crystal  system  theory  remark  initial-state Ga 1s binding-energy shift (relative to its element's mean in the defect-free film) [eV]  initial-state Ga 1s binding-energy shift (relative to the same atom without the defect) [eV]
amorphous InGaZnO$_{4}$ generated with a cooling rate of 270 K/ps  Ga atom (neighbours O at 1.86, 1.92, 1.93 and 2.20 Å; H at 1.59 Å; nearest metal Zn at 2.94 Å; 1.59 Å from the defect) at interstitial H (charge -1; as H on metal; nearest metals Ga at 1.6 Å, Zn at 2.3 Å, Zn at 2.5 Å, In at 3.1 Å and Ga at 3.1 Å)  r2SCAN  not checked against measurements; a learned potential made the glass; usually not the lowest form at this charge; without the cell's charged background, about 0.2 eV higher per unit of positive charge; with the core hole its sign may differ  -0.15  -0.42
amorphous 1:2:1 indium-gallium-zinc oxide  Ga atom (bonded to 4 O; 3.60 Å from the defect) at an O vacancy (charge +2; the missing O was bonded to 1 In, 1 Ga and 1 Zn; nearest metals Zn at 2.1 Å, Ga at 2.7 Å, In at 2.9 Å, Zn at 3.4 Å and Ga at 3.5 Å)  r2SCAN  not checked against measurements; a learned potential made the glass; includes a lasting rearrangement of the glass; without the cell's charged background, about 0.2 eV higher per unit of positive charge; with the core hole its sign may differ  0.12  0.07
a-In-Ga-O (cation ratio In:Ga = 3:1)  Ga atom (neighbours O at 1.81, 1.83 and 1.92 Å; H at 1.60 Å; nearest metal Ga at 3.06 Å; 1.6 Å from the defect) at an O vacancy holding two H (charge +2; as one H on metal and a hydroxyl; the missing O was bonded to 2 In and 2 Ga; nearest metals Ga at 2.0 Å, In at 2.2 Å, Ga at 2.2 Å, In at 2.7 Å and Ga at 3.4 Å)  r2SCAN  not checked against measurements; a learned potential made the glass; without the cell's charged background, about 0.2 eV higher per unit of positive charge; with the core hole its sign may differ  0.62  0.89
amorphous Ga2O3  Ga atom (bonded to 4 O; to 5 O without the defect; 2.95 Å from the defect) at an O vacancy (charge 0; the missing O was bonded to 3 Ga; nearest metals Ga at 1.3 Å, Ga at 1.7 Å, Ga at 3.0 Å, Ga at 3.2 Å and Ga at 3.3 Å)  r2SCAN  not checked against measurements; a learned potential made the glass; includes a lasting rearrangement of the glass; with the core hole its sign may differ  0.51  0.39
a-In-Ga-O (cation ratio In:Ga = 1:5)  Ga atom (bonded to 5 O; 3.70 Å from the defect) at an O vacancy holding two H (charge +2; as one H on metal and a hydroxyl; the missing O was bonded to 3 Ga; nearest metals Ga at 2.0 Å, Ga at 2.2 Å, Ga at 2.6 Å, Ga at 3.2 Å and Ga at 3.4 Å)  r2SCAN  not checked against measurements; a learned potential made the glass; without the cell's charged background, about 0.2 eV higher per unit of positive charge; with the core hole its sign may differ  -0.07  -0.15
amorphous 3:1:1 indium-gallium-zinc oxide  Ga atom (bonded to 5 O; 3.71 Å from the defect) at an O vacancy holding two H (charge +2; as one H on metal and a hydroxyl; the missing O was bonded to 3 In; nearest metals In at 1.8 Å, In at 2.5 Å, In at 2.7 Å, Zn at 3.3 Å and In at 3.5 Å)  r2SCAN  not checked against measurements; a learned potential made the glass; without the cell's charged background, about 0.2 eV higher per unit of positive charge; with the core hole its sign may differ  -0.41  -0.17
a-Ga-Zn-O (cation ratio Ga:Zn = 5:1)  Ga atom (bonded to 5 O; 3.11 Å from the defect) at an O vacancy holding one H (charge +1; as H on metal; the missing O was bonded to 3 Ga; nearest metals Ga at 2.0 Å, Ga at 2.4 Å, Ga at 2.5 Å, Ga at 3.1 Å and Zn at 3.5 Å)  r2SCAN  not checked against measurements; a learned potential made the glass; without the cell's charged background, about 0.2 eV higher per unit of positive charge; with the core hole its sign may differ  0.14  0.08
amorphous 1:1:2 indium-gallium-zinc oxide  Ga atom (with a share of the trapped electrons; neighbours O at 1.86, 1.92 and 1.95 Å; nearest metal Zn at 2.41 Å; 3.28 Å from the defect) at interstitial H (charge -1; as a hydroxyl; nearest metals Zn at 2.3 Å, Zn at 2.3 Å, Ga at 2.5 Å, Ga at 2.8 Å and In at 3.0 Å)  r2SCAN  not checked against measurements; a learned potential made the glass; metals trap two of the electrons, and in HSE06 such forms are almost never as stable as charge +1; without the cell's charged background, about 0.2 eV higher per unit of positive charge; with the core hole its sign may differ  0.07  0.21
amorphous 3:2:1 indium-gallium-zinc oxide  Ga atom (neighbours O at 1.77, 1.85, 1.87 and 1.89 Å; nearest metal Zn at 2.78 Å; 3.78 Å from the defect) at interstitial H (charge +1; as a hydroxyl; nearest metals In at 2.4 Å, In at 2.6 Å, Ga at 2.6 Å, Ga at 2.6 Å and Zn at 2.7 Å)  r2SCAN  not checked against measurements; a learned potential made the glass; without the cell's charged background, about 0.2 eV higher per unit of positive charge; with the core hole its sign may differ  0.29  0.49
amorphous 1:4:1 indium-gallium-zinc oxide  Ga atom (neighbours O at 1.83, 1.86, 1.88 and 1.91 Å; nearest metal Ga at 2.99 Å; 3.99 Å from the defect) at an O vacancy (charge +2; the missing O was bonded to 1 In and 2 Ga; nearest metals Ga at 2.6 Å, In at 2.7 Å, Ga at 3.1 Å, Ga at 3.3 Å and Zn at 3.4 Å)  r2SCAN  not checked against measurements; a learned potential made the glass; includes a lasting rearrangement of the glass; without the cell's charged background, about 0.2 eV higher per unit of positive charge; with the core hole its sign may differ  0.37  0.22
amorphous 4:2:3 indium-gallium-zinc oxide  Ga atom (bonded to 4 O; 3.74 Å from the defect) at an O vacancy (charge +2; the missing O was bonded to 1 In, 1 Ga and 1 Zn; nearest metals Zn at 2.0 Å, Ga at 2.5 Å, In at 2.5 Å, Zn at 3.2 Å and Ga at 3.6 Å)  r2SCAN  not checked against measurements; a learned potential made the glass; without the cell's charged background, about 0.2 eV higher per unit of positive charge; with the core hole its sign may differ  0.00  0.12